Computed values

DFT-r2SCAN run on Cr2 Mg1 O6 Sn1 (R3, no. 146) finished: magnetic moment = 0.6 μB/atom